Simulation summary

DFT-HSE06 run on Sc5HfZn6, (010) film, about 14 Å thick ({110} on the underlying cubic axes) finished: electron work function = 3.87 eV
DFT (LDA) run on Mo3IrPt2 (P2/m), (100) surface, 4.9 Å film (remark: doubtful: it includes the strain energy of another functional's geometry) finished: surface energy = 2.88 J/m²
vdW-DF-cx run on alpha-rhombohedral B finished: calculated widest band gap in the vicinity of the Fermi level = 1.360 eV, calculated gap between the highest occupied and lowest unoccupied levels = 1.360 eV [observed: B (phase not stated): band gap = 1.55 eV (298 K)]
MACE-MPA-0 (machine-learned potential) run on Zr5Se4 (I4/m) finished: V/N = 22.4 Å³ per atom
v2-sregTM run on VRh3 (Pm-3m), Au substituting for Rh, 1 in 24 finished: electronic density of states near the Fermi level (within about 0.4 eV) = 0.773 states/eV per atom
DFT-PBEsol run on BiAgF4 (1 0 0) surface (I4_1md), 11.5 Å film finished: mean nearest-neighbour distance = 2.205 Å, film thickness measured between the outermost atomic centers = 10.24 Å, shortest interatomic distance = 2.084 Å
MS-B86bl run on Al3Ni12Hf (P4/mmm), Ag_Ni defect (site 3 of 5), 8.33% Ag finished: electronic density of states near the Fermi level (within about 0.4 eV) = 0.549 states/eV per atom, degree of spin polarisation around E_F = -27.93 %, cell spin magnetic moment = 1.604 μB, largest local spin magnetic moment μ_spin = 0.344 μB
DFT-HSE06 run on AlInB2N4 (Pmm2), neutral v_N defect (next to 1 Al, 2 B and 1 In), 32-atom cell, from the pure elements (remark: doubtful: it includes the strain energy of another functional's geometry) finished: defect formation enthalpy ΔH_f = 1.24 eV
DFT-PBEsol run on Al8Pd4Sr (C2/m) finished: electronic density of states near the Fermi level (within about 0.4 eV) = 0.293 states/eV per atom
PET-MAD-S 1.6+D3(BJ) (machine-learned potential) run on RbICl6 (R-3m) finished: V/N = 30.0 Å³ per atom
r2SCAN+rVV10 run on Mn2O3 (Ia-3), neutral v_Mn defect (site 1 of 2), 40-atom cell, O-rich finished: defect formation enthalpy ΔH_f = -1.50 eV
SevenNet-0 (machine-learned potential) run on Y6Sn3N2 (I4/mmm) finished: V/N = 25.0 Å³ per atom